Computed values

Task: estimate the PBE0-D3(BJ) result for gaseous MgFCl.
Answer: Mg-F distance (centre to ligand) 1.746 Å, Mg-Cl distance (centre to ligand) 2.169 Å, intrinsic atomic orbital charge on the central Mg 1.70 e and Bader charge on the central Mg 1.74 e

Task: estimate the PBE0-D3(BJ) result for gaseous MgF.
Answer: Mg-F distance (centre to ligand) 1.766 Å, intrinsic atomic orbital charge on the central Mg 0.94 e and Bader charge on the central Mg 0.92 e